Simulation summary

| formula | system | method | remark | band velocity relative to the undoped band's (corrected for the array's band folding, at the Fermi surface) | spectral weight kept by the unfolded band (at the Fermi surface) [%] | share of the band on Ta (at the Fermi surface) [%] | share of the band on the replaced atom before doping (at the Fermi surface) [%] |
|---|---|---|---|---|---|---|---|
| hexagonal 2H-MoSe2 (P63/mmc) with Mo sites 4.17% occupied by Ta (6.7×10²⁰ dopants/cm³) | bulk layered crystal, periodic array of neutral dopants, at the undoped r2SCAN+rVV10 lattice, no spin-orbit coupling | HSE06 on r2SCAN+rVV10 geometries | not checked against measurements | 0.97 | 80 | 5.1 | 3.2 |